formula; symmetry; case; functional; remark; ΔE_sub [eV]
In3Ni3Mg2; P6_3/mcm; Cd_{In}, 1/12 substitution; PBEsol; -; 0.48
InCuTe2; I-42d; Zr_{In}, 1/10 substitution; PBEsol; -; 0.13
CaGe2O5; P-1; Hf_{Ca}, 1/4 substitution; r²SCAN+SOC; doubtful: it includes the strain energy of another functional's geometry; 1.70
YbOBr; P4/nmm; I_{Br}, 1/8 substitution; r²SCAN; doubtful: it includes the strain energy of another functional's geometry; 0.60
Ni3AgY2Ge4; C222; Zn_{Ge} (site 2 of 3), 1/12 substitution; SCAN+rVV10; doubtful: it includes the strain energy of another functional's geometry; 0.54
Nb2Zr4C3N3; C2/m; Hf_{Zr}, 1/12 substitution; r²SCAN; -; -0.07
Sr2Au4Ge3Sb; C222; La substituting for Sr, 1 in 6; r²SCAN; -; -0.57
Ni3IrGe2; Pmc2_1; Al_{Ge} (next to 4 Ir and 5 Ni), 1/8 substitution; r²SCAN; -; -0.89
Al2BPAs2; P3m1; Cd_{Al} (next to 3 As and 1 P), 1/8 substitution; PBEsol; -; 1.47
Cd2ZnSe3; P3m1; Ag substituting for Cd (site 2 of 2), 1 in 8; r²SCAN+D3(BJ)-ATM; -; 1.91
Hf4BC3; Pm-3m; N_{B}, 1/4 substitution; r²SCAN; -; -3.97
IrBa2O4; I4/mmm; K_{Ba}, 1/10 substitution; r²SCAN+SOC; doubtful: it includes the strain energy of another functional's geometry; 2.85